surface obtained from bare monoclinic ZrO2(-111) by removing 1.5 O per nm² and filling the vacated sites with S, surface unit cell of 1.33 nm² by rev-vdW-DF2//r2SCAN+rVV10 -> shift of the vacuum level from the unmodified surface (against the potential deep in the slab) 0.46 eV
the gas-phase dissociation ZnMe(dmae)⁺ (rearranged) → ZnMe + dmae⁺ (rearranged), dmae: 2-dimethylaminoethoxo by ωB97M-V//ωB97X-D3(BJ) (remark: not checked against measurements) -> dissociation energy at 0 K 1.37 eV
SiH3SiH2 adsorbed on Rh(111) precovered with 6.0 Cl per nm², 1.01 nm² cell by optB88-vdW//rev-vdW-DF2 (remark: the same calculation in rev-vdW-DF2 missed its lab check on clean surfaces; a bond is so stretched that an adsorbate may be little more than its pieces; an adsorbed state may be short-lived) -> formation energy (against SiH4(g) and H2(g)) -2.59 eV
GaN, substitutional Mn on the Ga site (MnGa), total spin moment of 4 μB in the 0 charge state and 5 μB in the -1 charge state by HISS + one-dimensional multiphonon theory with HSE06 coupling (remark: such values missed their lab check badly, and real capture can be far faster) -> direct multiphonon capture cross-section at 300 K (electron capture at charge 0) 7.7e-23 cm²
gaseous RuO(OH)⁻, singlet, anion of: hydroxooxoruthenium by ωB97X-D3(BJ) (remark: a ground state's spin is unsure) -> harmonic wavenumber (mode 1 of 6 in ascending order) 155 cm-1, harmonic wavenumber (mode 2 of 6 in ascending order) 225 cm-1, harmonic wavenumber (mode 3 of 6 in ascending order) 426 cm-1, harmonic wavenumber (mode 4 of 6 in ascending order) 603 cm-1, harmonic wavenumber (mode 5 of 6 in ascending order) 931 cm-1, harmonic wavenumber (mode 6 of 6 in ascending order) 3974 cm-1
polar orthorhombic (Pca21) ZrO2 with In on 3.12% of the cation sites and Ta on 3.12% of the cation sites, stress-free, one quasi-random Zr30InTaO64 cell, lowest unconstrained path found for polarization reversal in 32 formula units by r2SCAN+rVV10 -> volume per cation site (at the transition state) 33.91 Å³, calculated band gap (at the transition state) 4.39 eV
OH-terminated amorphous TiO2 (4.1 OH nm⁻²), reaction O-H* + HfCp2Cl2 → O-Hf(C5H5)2Cl* + HCl (HfCp2Cl2 = dichlorobis(cyclopentadienyl)hafnium), surface cell area 1.46 nm², p = 10 Pa by transition-state theory on optB88-vdW//r2SCAN+rVV10 (remark: r2SCAN+rVV10 missed its lab check on sticking probabilities; a lower path may exist; one patch of a glass that a learned potential made; the saddle covers only part of the step) -> Arrhenius activation energy of the reaction from the adsorbed state (250 °C) 0.69 eV, log10 of the rate constant of the reaction from the adsorbed state in s⁻¹ (250 °C) 6.0, log10 of the reverse rate constant in s⁻¹ (250 °C) 7.0, log10 of the reaction probability per collision (250 °C) -0.2
single Ta adatom on a free-standing pristine 1T-HfS2 monolayer, relaxed adsorption geometry by r2SCAN+rVV10 -> Bader charge of Ta 1.13 e, Hirshfeld moment of Ta 0.41 μB, net spin moment 1 μB, shortest Ta-S distance 2.33 Å, shortest Ta-Hf distance 2.96 Å
C2H2* → 2 CH* on Ru(0001) by r2SCAN+rVV10//rev-vdW-DF2 (remark: the same calculation in rev-vdW-DF2 missed its lab check) -> activation barrier from the adsorbed reactant 0.82 eV, energy of the transition state relative to the gas-phase reactant -2.68 eV
4H-SiC, complex of substitutional Al on the Si site and an O interstitial defect (Al_Si–O_i), 4H polytype, charge 0, spin 1/2, on the quasi-cubic site of Si, about Cs symmetry, nucleus: Si with 4 C at 1.82 to 1.88 Å, 1.82 Å from the atom with the most spin, mean of 2 alike by r2SCAN on HSE06 geometries -> net spin on the atom (in its Voronoi cell) 0.002 electrons
amorphous SiO2 surface bearing 1.4 free OH groups per square nanometer, etch step (*O)3SiF + HF(g) + HF(g) → (*O)2SiF2 + *OH + HF(g) (HF breaking the Si-O back bond, with a second HF as the proton's relay), cleavage of the 1.66 Å bond of the Si initially coordinated by F at 1.58 Å and O at 1.62, 1.64 and 1.66 Å, cell area 1.45 nm² by RPBE//r2SCAN+rVV10 (remark: not checked against measurements; a lower adsorbed state, with the proton already passed, may exist; one patch of a glass that a learned potential made; one site of one small amorphous model; the surface is metastable, as it has a lower form) -> co-adsorption energy of both molecules before reaction (negative if bound) -0.50 eV
pristine Cu2O (111) facet, surface Cu atom (bonded to 2 O; 0.7 Å below the surface's top heavy atom; one of 12 alike) by PBEsol ΔSCF on r2SCAN+rVV10 geometries (remark: its lab check passed, but had no case like this; another termination may be more stable; the surface is metastable, as it has a lower form; its calibration, in a metal, may not carry over; less sure, as electrons probably drifted into a level that the hole pulls down; less sure for a transition metal in a compound) -> core-level Cu 2p3/2 binding energy (from the vacuum level, calibrated to one measured line) 937.68 eV
SiH3 elimination from gaseous Al(SiH3)Cl2⁺ yielding AlCl2⁺ by ωB97M-V//ωB97X-D3(BJ) (remark: not checked against measurements) -> dissociation energy at 0 K 1.27 eV
gas-phase dissociation SnMe2(vinyl)⁻ → SnMe(vinyl)⁻ + CH3 by ωB97M-V//ωB97X-D3(BJ) (remark: not checked against measurements) -> dissociation energy at 0 K 2.43 eV
monoclinic Ga2O3, substitutional W on the Ga site (WGa), Ga_oct site, defect charge +3 by DFT (r2SCAN) -> distance from W to O (the 5th to 6th nearest O) 2.02 Å, stretching force constant between W and O (the 5th to 6th nearest O) 4.8 eV/Å²
GaAs [F-43m, #216], sheared along [11-2] on the (111) plane with hydrostatic pressure held at 8 GPa, remaining stresses relaxed, stress and strain referenced to the hydrostatically compressed crystal by DFT (r2SCAN) -> true shear stress (at 1.4% shear strain) 0.54 GPa, true shear stress (at 3.5% shear strain) 1.32 GPa, true shear stress (at 7% shear strain) 2.46 GPa, true shear stress (at 10.5% shear strain) 3.43 GPa, true shear stress (at 14% shear strain) 4.20 GPa, true shear stress (at 17.5% shear strain) 4.80 GPa
*MoO2NCl + *H → *MoO2N + *HCl over Mo/N-terminated β-phase Mo2N(001) by harmonic transition-state theory on rev-vdW-DF2 (remark: this method missed its lab check on barriers; the program warned about an electronic state; only an estimate, as no saddle converged) -> log10 of the forward rate constant in s⁻¹ (200 °C, per site at unit coverages) -4.9, log10 of the forward rate constant in s⁻¹ (300 °C, per site at unit coverages) -1.3, log10 of the forward rate constant in s⁻¹ (400 °C, per site at unit coverages) 1.2, log10 of the backward rate constant in s⁻¹ (300 °C, per site at unit coverages) 13.1
ordered Hf0.5Zr0.5O2 [Pc, #7], substitutional N on the O site (NO), chemically ordered alloy, most stable configuration at every charge state by hybrid DFT (HSE06) (remark: not checked against measurements) -> relaxation volume (charge +2, Fermi level at the valence band top) 6.4 Å³, relaxation volume (charge +2, Fermi level at the conduction band bottom) 9.9 Å³
SiH2 adsorbed on amorphous Al2O3 with 7.2 OH per nm², coverage 0.90 per nm², intact by HSE06-D3//r2SCAN+rVV10 (remark: not checked against measurements; one small patch, and a learned potential made the glass; the surface is metastable, as it has a lower form; at best metastable, as a reacted form is lower in r2SCAN+rVV10; a bond of the surface opens) -> adsorption energy (negative if bound) -2.22 eV
ZnTe, substitutional Sb on the Te site (SbTe), Δμi = 0 for all elements, relative to the elemental phases by rev-vdW-DF2 with HSE06 band edges (remark: not checked against measurements) -> formation energy with Fermi level in mid gap 0.98 eV, most stable charge with Fermi level in mid gap -1 e
amorphous indium-gallium oxide (1:1 In:Ga), In atom (neighbours O at 2.15, 2.15, 2.16, 2.19, 2.25 and 2.27 Å; nearest metal Ga at 3.24 Å; 3.62 Å from the defect) at an O vacancy holding one H (charge 0; as H on metal; the missing O was bonded to 3 In and 1 Ga; nearest metals In at 1.6 Å, Ga at 2.2 Å, In at 2.3 Å, In at 3.3 Å and Ga at 3.6 Å) by HSE06 on r2SCAN geometries (remark: a learned potential made the glass; this form is never the stable one in HSE06) -> net s spin on the atom (in its PAW sphere) 0.001 electrons, net p spin on the atom (in its PAW sphere) 0.001 electrons, net d spin on the atom (in its PAW sphere) 0.001 electrons
amorphous indium-gallium oxide (2:1 In:Ga), O atom (bonded to 2 In and 1 Ga at 1.84 to 2.08 Å), defect-free quenched configuration #1 by r2SCAN with semicore states (remark: such values missed their lab check; a learned potential made the glass) -> quadrupole coupling C_Q of ¹⁷O 5.50 MHz
amorphous Si3N4 with 4.3 NH2 and 4.3 NH per nm², reaction N-H* + Ru(EtCp)2 → N-Ru(EtCp)* + EtCpH (Ru(EtCp)2 = bis(ethylcyclopentadienyl)ruthenium) at a full inhibitor layer of 1,2,4-triazole (bound by triazole + NH2* → C2H2N3* + NH3; 3.4 per nm²), 1.16 nm² cell by r2SCAN+rVV10 (remark: not checked against measurements; its edge-sharing tetrahedra may be unusually reactive; one patch of a glass that a learned potential made; the slab has a lower form) -> transition-state energy (relative to the separated reactants) 2.36 eV, activation barrier (from the adsorbed state) 3.24 eV, shift of the transition-state energy by the inhibitor (inhibited less uninhibited surface, each at its best site) 0.74 eV, reaction energy (from the separated reactants to the adsorbed products) 1.14 eV, reaction energy (from the separated reactants to the separated products) 2.08 eV
elementary step Al(C2H5)I* + * → Al(C2H5)* + I* on Al3Ta(110) with Al termination by rev-vdW-DF2 (remark: this method missed its lab check; the saddle has no imaginary mode on a rigid slab; the top lies below the separated reactants or products) -> activation barrier from the adsorbed reactant 0.31 eV
SiOCN glass (H atomic fraction 11%, model stoichiometry Si40O40N18C10H14), reaction Si-C + NH3 → Si-NH2 + H-C of one molecule with one Si-C bond, one typical bond, r = 1.84 Å, θ(Si–C–X) = 105°/109°/114°, nearest neighbors of attacked Si: 1 O and 3 C, of leaving C: 2 H and 2 Si by transition-state theory on r2SCAN+rVV10 (remark: not checked against measurements; the glass is a bond-switching model; other bonds change too; no tunnelling or back reaction) -> log10 of the rate per bond in s⁻¹ (in equilibrium with the gas at 1 bar, 400 °C) -13.7, log10 of the rate per bond in s⁻¹ (in equilibrium with the gas at 1 bar, 900 °C) -5.5
dissociation of gaseous MnCl(CO)5 into MnCl(CO)4 and CO by PBE0-D3(BJ)//ωB97X-D3(BJ) (remark: not checked against measurements) -> bond dissociation energy at 0 K 1.21 eV
non-crystalline InGaZnO4 formed by cooling at 270 kelvin per picosecond, O atom (bonded to 3 In and 1 Ga; 2.89 Å from the defect) at an O vacancy holding one H (charge -1; as H on metal; the missing O was bonded to 2 In, 1 Ga and 1 Zn; nearest metals Ga at 1.8 Å, Zn at 1.9 Å, In at 2.3 Å, In at 3.5 Å and In at 3.6 Å) by LAK on r2SCAN geometries (remark: such values missed their lab check; a learned potential made the glass; metals trap two of the electrons, and in HSE06 such forms are almost never as stable as charge +1; includes a lasting rearrangement of the glass) -> quadrupole coupling C_Q of ¹⁷O 1.66 MHz
an isolated pair of neutral V and La atoms, lowest electronic state found, head-on collision, by centre-of-mass energy by scalar-relativistic MP2 (remark: not checked against measurements; far from CCSD(T), as second order isn't enough) -> distance of closest approach (at 10 eV) 1.519 Å, distance of closest approach (at 30 eV) 1.340 Å
P_S in a puckered GeS single layer without substrate by rev-vdW-DF2 -> most stable charge with Fermi level in mid gap -1 e
amorphous multicomponent oxide with In, Ga and Zn cations in a mole ratio of 2:3:1, H atom (of a hydroxyl; nearest O at 0.983 and 1.90 Å; its O has Ga at 1.91 Å (which has 4 O), Ga at 1.98 Å (5 O), In at 2.50 Å (6 O)) at interstitial H (charge +1; as a hydroxyl; nearest metals Ga at 2.4 Å, Ga at 2.5 Å, Ga at 2.8 Å, Ga at 2.8 Å and In at 3.2 Å) by DFT (r2SCAN) (remark: such values missed their lab check, which had only other elements; a learned potential made the glass) -> quadrupole coupling C_Q of ²H 0.237 MHz, field-gradient asymmetry η 0.09
free-standing HfO2 slab (parent phase: monoclinic P21/c, orientation: (011), cation layers: 8), 2 H2O(ads) per side per cell, cell area 37 Å² by PBEsol on r2SCAN+rVV10 geometries (remark: not checked against measurements) -> energy relative to the bulk monoclinic (P21/c) phase and free H2O at 0 K 46.2 meV per cation
amorphous gallium-zinc oxide (1:2 Ga:Zn), O atom (bonded to 4 Zn; 3.41 Å from the defect) at an O vacancy (charge 0; the missing O was bonded to 1 Ga and 3 Zn; nearest metals Zn at 1.5 Å, Ga at 1.7 Å, Zn at 2.0 Å, Zn at 3.1 Å and Zn at 3.2 Å) by LAK on r2SCAN geometries (remark: such values missed their lab check; a learned potential made the glass) -> quadrupole coupling C_Q of ¹⁷O 2.84 MHz